According to PBEsol, SrBaSbCl (space group R3m) has a stiffness matrix element C33 of 23.54 GPa, a stiffness matrix element C44 of 15.20 GPa, a Voigt-Reuss-Hill Poisson ratio ν_VRH of 0.292, a vL (polycrystal) of 2.947 km s⁻¹, a polycrystalline transverse sound velocity of 1.598 km s⁻¹ and a ΘD (elastic) of 161.2 K.
At the HISS level, A15 AlV₃ shows a DOS near EF (about ±0.4 eV) of 0.566 states/eV per atom, a DOS spin polarization near EF of -32.56 % and a maximum spin magnetic moment on a single atom of 0.635 Bohr magnetons.
At the BEEF-vdW level, a neutral manganese-on-lanthanum antisite (Mn_{La}) in MnLaGe (space group P4/nmm) (calculated in a cell of 24 atoms) shows a DOS near EF (about ±0.4 eV) of 0.929 states/eV per atom, a DOS spin polarization near EF of -36.01 %, a net spin magnetic moment per cell of 18.25 Bohr magnetons and a maximum spin magnetic moment on a single atom of 3.411 Bohr magnetons.
At the HISS+SOC level, a 2D slab of HfSSe shows a computed maximum gap around the Fermi energy of 1.727 eV and a computed highest occupied to lowest unoccupied eigenvalue gap of 1.727 eV.
According to HISS, tellurium substituting for selenium (Te_{Se}) (site 1 of 2) in a sheet of Sb₂Se₃ (1 in every 18 substituted) (remark: doubtful: the result may have an error that comes from the set-up or the analysis) has an electron affinity of 3.71 eV.
According to PBEsol, PtLa₂As₂ (space group P6₃/mmc) has a formation energy of -1.39 eV/atom.
According to r²SCAN, a (001) slab of SrGeSe₃ (space group C2/m) (14.1 Å thick film) has a computed direct gap Eg,dir of 1.890 eV.
According to TASK, a (001) slab of BiZr (space group P2₁3) (11.5 Å thick film) has an E_vac − EF of 3.57 eV.